First-principles data

orthorhombic Zr$_2$Fe$_2$Al intermetallic (Immm), +3% [100] uniaxial strain by HSE06 -> density of states within about 0.2 eV of the Fermi energy 0.447 states/eV per atom, elastic strain energy 7.068 meV atom⁻¹, σ (uniaxial, tension positive) 4.959 GPa
tetragonal ScAu$_4$Zn$_3$ intermetallic (P4/mmm), at the lattice parameters of TiAu$_4$Zn$_3$ by PBEsol -> density of states within about 0.2 eV of the Fermi energy 0.330 states/eV per atom
W2TiC2Si (Cm) by LDA -> density of states within about 0.2 eV of the Fermi energy 0.342 states/eV per atom
orthorhombic Hg$_4$BeS$_4$Te (Imm2) by r²SCAN+SOC -> density of states within about 0.2 eV of the Fermi energy 0.067 states/eV per atom